Calculations on cleavage of Al(CH$_{3}$)BrCl* into Al(CH$_{3}$)Br* + Cl* on a D0₂₃ ZrAl$_{3}$(110) slab terminated by Al with optB88-vdW//rev-vdW-DF2 (remark: the same calculation in rev-vdW-DF2 missed its lab check) yield an activation barrier from the adsorbed reactant of 0.15 eV and an energy of the transition state relative to the gas-phase reactant of -1.82 eV.